Calculated properties

An O atom (bonded to 1 In and 2 Ga; 3.01 Å from the defect) at an O vacancy (charge +2; the missing O was bonded to 1 In, 1 Ga and 1 Zn; nearest metals Ga at 2.0 Å, Zn at 2.1 Å, In at 2.3 Å, Ga at 2.6 Å and Ga at 3.3 Å) in low-density amorphous InGaZnO4 (5.53 g/cm³) was studied in HSE06 on r2SCAN geometries (remark: such values missed their lab check; a learned potential made the glass; includes a lasting rearrangement of the glass), where its quadrupole coupling C_Q of ¹⁷O equals 6.37 MHz. Within r2SCAN with HSE06 band edges, Fe on Ti's site in tetragonal BaTiO3 (P4mm) (remark: the perfect host is probably unstable at 0 K; a further charge may be stable; this method missed its lab check) is found to have a highest stable charge of 1 e and a lowest stable charge of -2 e. An O atom (bonded to 3 In and 1 Ga; 2.79 Å from the defect) at an O vacancy (charge +2; the missing O was bonded to 3 In and 1 Ga; nearest metals In at 2.0 Å, In at 2.4 Å, In at 2.7 Å, Ga at 2.9 Å and In at 3.2 Å) in amorphous InGaZnO_x (In/Ga/Zn molar ratio 4/2/3) was studied in HSE06 on r2SCAN geometries (remark: such values missed their lab check; a learned potential made the glass), where its quadrupole coupling C_Q of ¹⁷O equals -2.82 MHz. A surface Zr atom (bonded to 6 O, and to N of the adsorbate; 1.5 Å below the adsorbate-free surface's top heavy atom) beside reacted Hf(NEtMe)4 (turned into C12H33HfN4 (with H from the slab, on O and Zr)) on hydroxylated monoclinic ZrO2(-111) surface (4.5 bridging OH/nm²) (coverage 0.75 per nm²) was studied in r2SCAN ΔSCF on r2SCAN+rVV10 geometries (remark: its lab check passed, but had no case like this; other products may be lower; less sure for a transition metal in a compound), where its core-level Zr 3d5/2 binding-energy shift (relative to the substrate's own line) equals 0.11 eV, its initial-state part of the Zr 3d5/2 shift (relative to the substrate's own line) equals 0.21 eV and its final-state (screening) part of the Zr 3d5/2 shift (relative to the substrate's own line) equals -0.10 eV.